Computed values

| Compound | Space group | System | Theory | Result |
|---|---|---|---|---|
| MoMnRuZn | F-43m | - | PBEsol+DMFT | maximum long-time d-shell magnetic moment in the paramagnetic phase 1.474 μB; largest instantaneous d-electron local moment 2.453 μB; quasiparticle mass enhancement 2.274 |
| NbAu2 | P6/mmm | biaxially strained by +2% in the (0001) plane | PBEsol+DMFT | maximum long-time d-shell magnetic moment in the paramagnetic phase 0.105 μB; largest instantaneous d-electron local moment 1.776 μB; quasiparticle mass enhancement 1.125 |
| Cr2NiCu | P4/mmm | in the unit cell of Cr2PtCu | PBEsol+DMFT | maximum long-time d-shell magnetic moment in the paramagnetic phase 3.688 μB; largest instantaneous d-electron local moment 3.900 μB |
| NiGaGe2O6 | R3 | - | PBEsol+DMFT | maximum long-time d-shell magnetic moment in the paramagnetic phase 1.909 μB; largest instantaneous d-electron local moment 1.938 μB |